attack of HF(aq) that breaks the Si–N bond of Si(NHSiH₃)₂F-NHSiH₃ (a cluster representing silicon nitride), with 3 extra explicit water molecules and 1 M etchant, via an associative route
functional: ωB97M-V/SMD//B3LYP-D4
remark: this method missed its lab check
free energy of the pre-reaction complex with respect to the isolated reactants at 25 °C: 30.4 kJ/mol
ΔG_TS1 vs. isolated reactants (Si–F bond making plus 2 H transfers, T = 25 °C): 48.0 kJ/mol
free energy of intermediate 1 (adduct) at 25 °C with respect to the separated reactants: 32.1 kJ/mol
Gibbs free energy of the second intermediate (adduct) relative to the separated reactants at 25 °C: -10.0 kJ/mol
Gibbs free energy of TS3 (Si-N bond cleavage) relative to the separated reactants at 25 °C: 1.9 kJ/mol
Gibbs energy ΔG of the post-reactive complex relative to the reactants at infinite separation (25 °C): -26.5 kJ/mol